DFT results

* 4H-SiC, missing silicon atom paired with fluorine replacing carbon (V_Si–F_C), 4H polytype, charge -2, spin 1/2, on the hexagonal site of Si and the quasi-cubic site of C, about C1 symmetry, nucleus: C with 3 Si at 1.78 to 1.79 Å, 3.35 Å from the atom with the most spin: DD-PBE0 on HSE06 geometries carbon-13 contact hyperfine coupling 22.9 MHz, anisotropic ¹³C HFC A_aniso (A∥ = A_iso + 2A_aniso) 6.51 MHz, net spin within the atom's Voronoi cell 0.070 electrons